{"formula": "triclinic C7H5Br2NO2", "sg": "#2", "case": "uniaxial strain ε = -1% along [010]", "xc": "r2SCAN+rVV10", "remark": "doubtful", "effective mass of electrons [mₑ]": 5.13}
{"formula": "Sr2MnO3", "sg": "C2/c", "xc": "GGA-PBEsol", "remark": "not the ground state; doubtful: the gap is so narrow that the bands may be inverted", "effective mass of electrons [mₑ]": 0.91}
{"formula": "chalcopyrite magnesium germanium arsenide", "xc": "GGA-PBEsol", "effective mass of electrons [mₑ]": 0.07}
{"formula": "orthorhombic F5 N2 Sb1", "sg": "#71", "xc": "rev-vdW-DF2", "effective mass of electrons [mₑ]": 1.36}